r2SCAN gives trigonal IrP3H6 in P-31m a net magnetic moment of 0.00 μB/atom.